Calculated properties

DFT (PBEsol) run on columbite-type SnO2 (100), t_film = 7.1 Å finished: ionization potential = 7.99 eV; vs experiment: SnO2 (P42/mnm): ionisation energy 7.9 eV